DFT results

We ran r2SCAN on Cu<sub>3</sub>InGa<sub>2</sub>S<sub>3</sub>Se<sub>3</sub> in P31m and found that its DOS within ~0.4 eV of E<sub>F</sub> is 0.223 states/eV per atom.